gas-phase oxidative addition of SiH2Cl2 to the rhodium complex Rh(hfac)(CO)2, yielding Rh(SiH2Cl)(hfac)Cl(CO)2, hfac: hexafluoroacetylacetonate by ωB97M-V//ωB97X-D3(BJ) (remark: this method missed its lab check on activation energies) => activation enthalpy ΔH‡ at 298 K for the singlet pathway from isolated reactants 89.7 kJ mol⁻¹
clean Rh(111), band of the antisymmetric Ti-Cl stretch of Cl bonded to Rh and Ti (one mode per cell) at the reacting site after the step TiCl3* → TiCl2* + Cl* (earlier: TiCl4 dissociates at its bond to Cl), A_cell = 1.0 nm² by r2SCAN+rVV10 (remark: the product may have lower forms) => mean length of the bonds involved in the stretch 2.321 Å, Cartesian interatomic force constant along the bond 7.7 eV/Å²